First-principles data

* Ga3SbN4 [No. 215]: RPBE calculated band gap Eg 0.00 eV
* Bi2Sr2MgCu2O8 [No. 139]: r²SCAN+rVV10 (remark: doubtful) near-Fermi-level density of states (DOS, window half-width ≈ 0.4 eV) 0.153 states/eV per atom